First-principles data

Task: estimate the ωB97M(2) with measured sublimation enthalpies result for the reaction Ir(CH2CHCH2)(CO)3(g) + 17/4 O2(g) → Ir(s) + 3 CO2(g) + 3 CO(g) + 5/2 H2O(g) (remark: the same calculation in ωB97M-V missed its lab check).
Answer: ΔrH(298 K) -16.95 eV

Q: What does r²SCAN give for an O atom (bonded to 1 Ga and 2 Zn; 3.16 Å from the defect) at an O vacancy (charge +2; the missing O was bonded to 3 Ga; nearest metals Ga at 1.9 Å, Ga at 1.9 Å, Ga at 2.1 Å, Ga at 3.2 Å and Zn at 3.5 Å) in amorphous gallium zinc oxide with an atomic Ga:Zn ratio of 2:1 (remark: such values missed their lab check; a learned potential made the glass; includes a lasting rearrangement of the glass)?
A: The ¹⁷O quadrupolar coupling constant C_Q is 5.43 MHz and the asymmetry parameter η of the electric field gradient tensor is 0.15.